1. Sc2CS in P3m1, -2.25% biaxial strain in the (0001) plane: GW (G₀W₀@PBE) computed minimum vertical band gap 1.884 eV